| Formula | Symmetry | Method | Total magnetic moment per atom [μB/atom] |
|---|---|---|---|
| MoBr3 | Pm-3m | r2SCAN+U | 0.00 |
| P4S6Br2 | P1 | r2SCAN+rVV10 | 0.00 |